K2Mn3S4 [C2/m] by r2SCAN+rVV10 → maximum on-site magnetic moment 4.00 μB, Js 0.00 T, energy gain of the FM state over the most stable alternative spin configuration -303 meV per magnetic atom